- hexagonal Si3Ti5 (P63/mcm), He bound to the Si vacancy, He next to 2 Ti: DFT (r2SCAN) (remark: rough, from a coarse k-mesh) relaxation volume -0.5 Å^3